Computed values

PBEsol predicts that the (010) surface plane of palladium platinum germanide Pd$_2$PtGe$_2$ in Cmc2$_1$ (d$_{slab}$ = 6.8 Å) has a specific surface energy of 1.09 J/m2.